Computed values

| compound | system | theory | remark | EA [eV] |
|---|---|---|---|---|
| ZrSn3S8 | 2D form, +1.5% uniaxial strain in its plane, at right angles to a shortest lattice vector | LDA | - | 6.24 |
| GeBiSbTe4 | 2D form, +2% biaxial strain in its plane | PBE | doubtful | 4.49 |
| SnSSe | 2D form | HSE06@PBE | doubtful | 4.92 |
| ZrPI | sheet, +2% biaxial strain in its plane | PBEsol | doubtful | 4.79 |
| ordered Sn0.75Ge0.25S2 | 2D form, +3% uniaxial strain along a shortest lattice vector, other dimensions held | PBEsol | - | 5.65 |
| ordered In0.5Ga0.5Se | 2D form, +1.6% uniaxial strain in its plane, at right angles to a shortest lattice vector, other dimensions held | PBE | doubtful | 4.54 |
| In4TeSeS2 | 2D form, +2% uniaxial strain in its plane, at right angles to a shortest lattice vector, other dimensions held | PBEsol | doubtful | 4.54 |
| Sb3InSe2Te4 | 2D form, +1.5% uniaxial strain in its plane, at right angles to a shortest lattice vector, other dimensions held | LDA | doubtful | 4.83 |
| ScGe2SbS5 | sheet, +1.5% biaxial strain in its plane | HSE06 | doubtful | 5.56 |
| PbCdBr4 | 2D form, +1% biaxial strain in its plane | HSE06 | - | 3.37 |
| AlHO2 | 2D form | HSEsol | - | 1.81 |
| InCl | sheet | PBEsol | - | 2.57 |
| HfSSe | 2D form | PBE | - | 4.97 |
| SnMgO2 | 2D form | PBEsol | doubtful | 1.24 |
| In2Ga2SSe3 | 2D form | HSE06@PBE | doubtful | 4.17 |
| Bi3SbSe6 | 2D form | PBEsol | - | 5.10 |
| SnCdTe2 | 2D form | PBEsol | doubtful | 3.96 |
| GeSb2SeTe3 | sheet | LDA | doubtful | 5.19 |
| MoSe2 | sheet | MS2 | - | 3.95 |
| GeS | 2D form, on the lattice of GeSe | PBE | - | 3.53 |
| Ge2PBr | 2D form, -1.2% uniaxial strain along a shortest lattice vector | LDA | - | 4.60 |
| V2O5 | 2D form | LDA | - | 7.12 |
| In2SeS | sheet | PBE+D4 | doubtful | 4.59 |
| Sb2S3 | 2D form, -2% uniaxial strain in its plane, at right angles to a shortest lattice vector | LDA | - | 4.52 |